## Zr4TcZn3 (space group P4/mmm, No. 123)
r2SCAN results
400–700 nm absorption cross section per volume of a sphere in water in the small-particle limit: 11 μm²/μm³
700–1350 nm absorption cross section per volume of a sphere in water in the small-particle limit: 4.5 μm²/μm³

## Al (space group R-3m, No. 166)
r2SCAN results
400–700 nm absorption cross section per volume of a sphere in water in the small-particle limit: 1.9 μm²/μm³
700–1350 nm absorption cross section per volume of a sphere in water in the small-particle limit: 0.64 μm²/μm³

## La3AgAl3Sn2 (space group P-62m)
r2SCAN results
400–700 nm absorption cross section per volume of a sphere in water in the small-particle limit: 13 μm²/μm³
700–1350 nm absorption cross section per volume of a sphere in water in the small-particle limit: 3.9 μm²/μm³

## YCuIn2 (space group I4/mmm)
r2SCAN results
400–700 nm absorption cross section per volume of a sphere in water in the small-particle limit: 15 μm²/μm³
700–1350 nm absorption cross section per volume of a sphere in water in the small-particle limit: 3.9 μm²/μm³